Simulation summary

1. InAl2TiO6 [Pna21]: r2SCAN+U E_f -2.93 eV atom⁻¹
2. orthorhombic YFeO3 [Pnma, No. 62]: HSE06 net magnetization 0.00 μB/atom
3. orthorhombic ScWP2 [Pmmn, No. 59]: the learned potential PET-MAD, at its own relaxed structure and not DFT's volume after relaxation with a machine learning potential 16.63 Å^3/atom, MLIP formation energy (MLIP-relaxed structures) -0.906 eV atom⁻¹, MLIP energy above competing phases (MLIP-relaxed structures) 150 meV atom⁻¹
4. YMnInO5 [P21/c]: r2SCAN+U E_f -2.48 eV atom⁻¹
5. rhombohedral ordered Na0.75Li0.25FeO3 [R3, No. 146]: r2SCAN density 3.87 g/cm³, decomposition energy ΔE_d (compound minus competing phases) 6 meV atom⁻¹, cohesive energy 4.39 eV atom⁻¹
6. Hf3Nb2Ge3 [P63/mcm]: r2SCAN E_f -0.73 eV atom⁻¹
7. monoclinic CaAlO2 [P21/c, No. 14]: r2SCAN density 3.10 g/cm³, decomposition energy ΔE_d (compound minus competing phases) 153 meV atom⁻¹, cohesive energy 5.71 eV atom⁻¹, DOS(E_F) 0.05 per eV per atom
8. orthorhombic ordered In0.25Ga0.75N [Pmn21, No. 31]: r2SCAN net magnetization 0.00 μB/atom
9. monoclinic Co2MnO5(OH) [Cm, No. 8]: r2SCAN+rVV10 E_f -1.47 eV atom⁻¹
10. trigonal RbFe3Mo2O11 [P321, No. 150]: r2SCAN+U compression modulus 38 GPa
11. Ti2GeO5 [Imma]: r2SCAN+U density 4.32 g/cm³, decomposition energy ΔE_d (compound minus competing phases) 37 meV atom⁻¹, DOS(E_F) 0.01 per eV per atom
12. triclinic Ca5Nb3O12 [P-1, No. 2]: r2SCAN E_f -3.17 eV atom⁻¹